formula; symmetry; system; functional; remark; result
HfTi2AlB; P4/mmm; -; r2SCAN meta-GGA; -; enthalpy of formation -0.43 eV per atom
cubic Mn₂FeGa; -; biaxially strained by -2% in the (001) plane; r2SCAN meta-GGA; without LO-TO splitting; maximum zone-center phonon frequency (no LO-TO splitting) 288 cm-1
ordered CaHf₁.₅Zr₀.₅Ir₂; No. 21; -; AM05; doubtful: it includes the strain energy of another functional's geometry; enthalpy of formation -0.65 eV per atom
Fe₂RuCo₃Ga₆; No. 12; -; DFT (PBEsol); doubtful: the cell and its end members may not have kept one structure; enthalpy of mixing ΔH_mix from the P4/mmm end members FeCoGa₂ and RuCoGa₂ 7.012 meV atom⁻¹